First-principles data

compound; symmetry; method; result
ZnIr2Mg6; P42/mnm; r2SCAN; "plasma frequency 3.84 eV; root-mean-square Fermi velocity 5.68 ×10⁵ m/s; ρ_0 × λ 20.2 ×10⁻¹⁶ Ω m²; min. plasma freq. 3.37 eV; ħω_p (max) 4.64 eV; ρλ product along the best axis 14.6 ×10⁻¹⁶ Ω m²"
AgAc2P2O; C2/m; r2SCAN; "average Bader volume per Ac atom 23.8 Å³; average Bader volume per Ag atom 22.3 Å³; average Bader volume per P atom 27.1 Å³; average Bader volume per O atom 15.0 Å³"
Ru2Tm5; C2/c; r2SCAN; "plasma frequency 1.98 eV; root-mean-square Fermi velocity 2.31 ×10⁵ m/s; ρ_0 × λ 31.5 ×10⁻¹⁶ Ω m²; min. plasma freq. 1.63 eV; ħω_p (max) 2.13 eV; ρλ product along the best axis 27.4 ×10⁻¹⁶ Ω m²"
FeLa4OS6; Cm; r2SCAN; "m_h* (∥ b) 8.1 m₀; hole effective mass at 17° from [101] 17 m₀; hole effective mass at 27° from [10−1] 44 m₀"
Ca3Na2Si3O10; C2/c; r2SCAN; conduction-band effective mass 0.50 m₀
SrRhInSn; R3m; r2SCAN; "R at λ = 450 nm 38 %; R at λ = 550 nm 51 %; R at λ = 633 nm 53 %; R at λ = 650 nm 54 %"
Ba3Y2H2O5; Imm2; r2SCAN; E(VB) − E(VB−1) 0.07 eV
Fe3Cr4Sc2C3; C2/c; r2SCAN; "plasma frequency 1.22 eV; root-mean-square Fermi velocity 1.04 ×10⁵ m/s; ρ_0 × λ 37.5 ×10⁻¹⁶ Ω m²; min. plasma freq. 0.77 eV; ħω_p (max) 1.48 eV; ρλ product along the best axis 27.8 ×10⁻¹⁶ Ω m²"
Ba2CaBi2; Cmc21; r2SCAN+rVV10; "average Bader volume per Ba atom 33.5 Å³; average Bader volume per Ca atom 17.1 Å³; average Bader volume per Bi atom 66.3 Å³"
RhCoSi; P4/nmm; r2SCAN; formation energy from the elements -0.52 eV per atom
CoFeLa2Si2; P-4m2; r2SCAN; "R at λ = 450 nm 44 %; R at λ = 550 nm 39 %; R at λ = 633 nm 48 %; R at λ = 650 nm 49 %"
Pd3YSr2Sb4; P-4m2; r2SCAN+rVV10; "imaginary part of the dielectric constant due to interband transitions at 0.5 eV 20; imaginary part of the dielectric constant due to interband transitions at 0.75 eV 11; imaginary part of the dielectric constant due to interband transitions at 1 eV 12; imaginary part of the dielectric constant due to interband transitions at 1.25 eV 11; imaginary part of the dielectric constant due to interband transitions at 1.5 eV 9.1; imaginary part of the dielectric constant due to interband transitions at 2 eV 8.6"
CuCaSrSi3; Fmmm; r2SCAN; "EFG V_zz (Sr) -1.08 ×10²¹ V/m²; EFG asymmetry parameter η at the Sr site 0.18; absolute value of the nuclear quadrupole coupling constant of strontium 7.95 MHz; maximum strontium nuclear quadrupole resonance (NQR) frequency 1.32 MHz; EFG V_zz (Ca) 0.24 ×10²¹ V/m²; EFG asymmetry parameter η at the Ca site 0.17"
InAu2Mg2; P4/mbm; r2SCAN; "plasma frequency 6.86 eV; root-mean-square Fermi velocity 11.4 ×10⁵ m/s; ρ_0 × λ 12.5 ×10⁻¹⁶ Ω m²; min. plasma freq. 6.72 eV; ħω_p (max) 7.13 eV; ρλ product along the best axis 11.5 ×10⁻¹⁶ Ω m²"
C13H11ClN2O2; P-1; r2SCAN+rVV10 shifted to the HSE06 gap; "theoretical offset of the absorption onset above the band gap 0.03 eV; photon energy hν at the 10 per micron onset of direct absorption 3.03 eV; direct absorption coefficient at 589 nm 0.00 per μm; ideal solar conversion efficiency of a 0.5 micron thick PV cell without phonon-assisted absorption 11.5 %"
Cr4ZnCu3O12; Im-3; r2SCAN+U; "minimum copper–oxygen bond distance d_min 1.86 Å; minimum chromium–oxygen bond distance d_min 1.93 Å; minimum zinc–oxygen bond distance d_min 2.54 Å"